{"formula": "(0 0 1) tetragonal Na2TiGeO5 surface", "sg": "P4/nmm, #129", "xc": "r²SCAN", "γ_surf [J/m^2]": 0.71}
{"formula": "(10-17) rhombohedral MgB2N2 surface", "sg": "R-3m, #166", "xc": "r²SCAN", "γ_surf [J/m^2]": 0.62}
{"formula": "tetragonal Li2CuGa4 intermetallic", "sg": "P4/mmm, #123", "case": "(1 0 2) slab", "xc": "r²SCAN", "γ_surf [J/m^2]": 0.75}
{"formula": "(1 0 0) tetragonal barium strontium copper oxide BaSrCu4O4 surface", "sg": "I-4m2, #119", "xc": "r²SCAN", "remark": "may be polar", "γ_surf [J/m^2]": 0.88}
{"formula": "LuScSb2", "sg": "P-3m1", "case": "(01-11) surface", "xc": "r2SCAN+rVV10", "γ_surf [J/m^2]": 1.23}
{"formula": "(1 3 -1) monoclinic Ba4Sb2Te surface", "sg": "Cc, #9", "xc": "r2SCAN+rVV10", "remark": "may be polar", "γ_surf [J/m^2]": 0.65}
{"formula": "(1 0 -2) triclinic Se5S surface", "sg": "P1, #1", "xc": "r2SCAN+rVV10", "γ_surf [J/m^2]": 0.21}
{"formula": "(0 1 0) orthorhombic tungsten cobalt nickel boride W4CoNiB4 surface", "sg": "Pmmm, #47", "case": "without spin polarization", "xc": "r²SCAN", "γ_surf [J/m^2]": 3.41}
{"formula": "(10-11) hexagonal hafnium sulfide Hf2S surface", "sg": "P63/mmc, #194", "xc": "r2SCAN+rVV10", "γ_surf [J/m^2]": 1.83}
{"formula": "(11-20) trigonal In3SbSe3 surface", "sg": "P3m1, #156", "xc": "r2SCAN+rVV10", "γ_surf [J/m^2]": 0.76}
{"formula": "(0001) hexagonal cesium lanthanum telluride Cs2La6Te9 surface", "sg": "P63/mcm, #193", "xc": "r2SCAN+rVV10", "γ_surf [J/m^2]": 0.26}
{"formula": "(0 1 1) orthorhombic barium nickel hydride Ba2NiH4 surface", "sg": "Pnma, #62", "case": "without spin polarization", "xc": "r2SCAN+rVV10", "γ_surf [J/m^2]": 0.80}
{"formula": "(0 0 1) orthorhombic magnesium scandium indium sulfide MgScInS4 surface", "sg": "Imma, #74", "xc": "r2SCAN+rVV10", "remark": "may be polar", "γ_surf [J/m^2]": 0.91}
{"formula": "(1 1 0) tetragonal calcium magnesium tin sulfide CaMgSnS4 surface", "sg": "P4122, #91", "xc": "r2SCAN+rVV10", "remark": "may be polar", "γ_surf [J/m^2]": 0.71}
{"formula": "(10-13) trigonal hafnium titanium nitride HfTi2N3 surface", "sg": "P-3m1, #164", "xc": "r²SCAN", "γ_surf [J/m^2]": 1.88}
{"formula": "(1 0 3) tetragonal mercury zinc tin phosphide HgZnSn2P4 surface", "sg": "I-42m, #121", "xc": "r²SCAN", "γ_surf [J/m^2]": 0.72}
{"formula": "(0 0 1) tetragonal calcium beryllium antimonide Ca2BeSb2 surface", "sg": "I-42d, #122", "xc": "r2SCAN+rVV10", "γ_surf [J/m^2]": 0.82}
{"formula": "(11-23) rhombohedral calcium vanadium oxide Ca3V2O8 surface", "sg": "R-3m, #166", "xc": "r2SCAN+rVV10", "γ_surf [J/m^2]": 0.82}
{"formula": "(1 1 0) orthorhombic HfTa2ON4 surface", "sg": "Cmcm, #63", "xc": "r²SCAN", "γ_surf [J/m^2]": 1.34}
{"formula": "(0 0 1) triclinic copper tungsten oxide Cu2W4O13 surface", "sg": "P-1, #2", "xc": "r²SCAN", "γ_surf [J/m^2]": 0.47}
{"formula": "(2 1 1) defect chalcopyrite CdAl2S4 surface", "sg": "I-4, #82", "xc": "r2SCAN+rVV10", "γ_surf [J/m^2]": 0.81}
{"formula": "(0 1 0) orthorhombic yttrium hafnium gallium nitride Y2Hf4Ga3N3 surface", "sg": "Cmcm, #63", "xc": "r²SCAN", "γ_surf [J/m^2]": 1.55}
{"formula": "(1 0 0) double perovskite La2NiPtO6 surface", "xc": "r²SCAN", "γ_surf [J/m^2]": 1.45}
{"formula": "(0 1 0) orthorhombic BaAg2SiS4 surface", "sg": "I222, #23", "xc": "r2SCAN+rVV10", "remark": "perhaps lowered by a distortion", "γ_surf [J/m^2]": 0.52}